rhombohedral Mg7S2Se3Te2 in R3m
functional: DFT (PBEsol)
electron effective mass m*: 0.21 m_0

cubic antiperovskite AsMg3N
functional: DSH
calculated bandgap: 2.35 eV